First-principles data

With PBEsol, we obtain for Ru3Nb2Ti (No. 164) an E_f of -0.35 eV/atom.
With r2SCAN, we obtain for a neutral P vacancy (site 4 of 6) in Ga4P3As (Pm) (32-atom cell) an average outward relaxation of the first-neighbor shell around the defect of -0.094 Å and a maximum change in position of a host atom of 0.276 Å.